Calculated properties

Q: What does PBEsol give for the (110) surface of AlFe (Pm-3m) (10.1 Å film)?
A: The surface energy is 2.21 J/m².

Q: What does PBEsol give for the (110) surface of BeCo (Pm-3m) (14.5 Å film)?
A: The surface energy is 3.08 J/m².

Q: What does PBEsol give for the Ge2 Ni1 Pd2 Ru1(001) surface (P-4m2) (6.4 Å film)?
A: The surface energy is 1.41 J/m².

Task: estimate the LDA result for the tetragonal moly disilicide(110) surface (13.5 Å film) (remark: doubtful: it includes the strain energy of another functional's geometry).
Answer: surface energy 2.51 J/m²

Task: estimate the PET-MAD-S 1.6 (machine-learned potential) result for the (111) surface of Zr (Fm-3m) (5.1 Å film).
Answer: surface energy 1.56 J/m²
Experimentally, Zr (α (hcp), P63/mmc) has a mean surface energy of 1.9 J/m².

Task: estimate the revPBE result for the (001) surface of W2MoSi6 (Fmmm) (6.8 Å film) (remark: doubtful: it includes the strain energy of another functional's geometry).
Answer: surface energy 2.24 J/m²

Task: estimate the PBEsol result for the ordered Zr0.5Ti0.5Si(010) surface (P21/m) (3.7 Å film).
Answer: surface energy 2.09 J/m²

Task: estimate the PBEsol result for the P1 Sn1 Sr1(100) surface (P4/nmm) (4.3 Å film).
Answer: surface energy 0.73 J/m²

Q: What does MACE-MPA-0 (machine-learned potential) give for the Pt1 Sn4(001) surface (Ccce) (9.8 Å film)?
A: The surface energy is 0.53 J/m².

Q: What does PBEsol give for the N3 Sc2 Y1(001) surface (Immm) (14.7 Å film)?
A: The surface energy is 3.06 J/m².

Q: What does PBEsol give for the (110) surface of HfSnS4 (Imma) (7.7 Å film)?
A: The surface energy is 0.46 J/m².

Task: estimate the MACE-MPA-0 (machine-learned potential) result for the (110) surface of thortveitite-type Cd2As2O7 (C2/m) (10.9 Å film).
Answer: surface energy 0.35 J/m²

Q: What does PBE give for the wurtzite gallium mononitride(10-10) surface (P63mc) (11.2 Å film)?
A: The surface energy is 1.56 J/m².

Q: What does PBEsol give for the (100) surface of Ti3MoSi2C6 (C2) (14.5 Å film)?
A: The surface energy is 1.58 J/m².

Q: What does PBE give for the h-BN-type magnesium monoxide(11-20) surface (3.5 Å film)?
A: The surface energy is 1.13 J/m².
As measured, MgO (Fm-3m) has a mean surface energy of 1 J/m² (298 K, in vacuum).

Q: What does PBE give for the Al3 Cu1 Ir1 Ni1(110) surface (P4mm) (8.4 Å film)?
A: The surface energy is 1.42 J/m².

Task: estimate the PBEsol result for the C2 Pd1 Rb2(11-20) surface (P-3m1) (5.3 Å film).
Answer: surface energy 0.23 J/m²

Q: What does MEAM (force field) give for the (11-20) surface of CoCu (P-6m2) (6.1 Å film)?
A: The surface energy is 1.70 J/m².

Q: What does PBEsol give for the Sb2 Si1 Zn1(11-20) surface (R3m) (6.4 Å film)?
A: The surface energy is 0.44 J/m².

Task: estimate the r2SCAN result for the cubic aluminum monophosphide(110) surface (17.4 Å film).
Answer: surface energy 1.04 J/m²

Q: What does PBEsol give for the B27 titanium monosilicide(001) surface (14.9 Å film)?
A: The surface energy is 2.71 J/m².

Task: estimate the PBE result for the Al2 As5 B3(100) surface (C2) (8.2 Å film).
Answer: surface energy 1.26 J/m²

Task: estimate the PBE result for the ordered Sn0.5Si0.5O2(110) surface (C2221) (15.8 Å film).
Answer: surface energy 0.54 J/m²

Task: estimate the r2SCAN result for the Fe4 Ni1(110) surface (I4/m) (13.3 Å film) (remark: doubtful: it includes the strain energy of another functional's geometry).
Answer: surface energy 2.69 J/m²